Calculated properties

With r2SCAN, we obtain for Ga3AsS3 (Pmn21, #31) an electron band mass of 0.23 m0.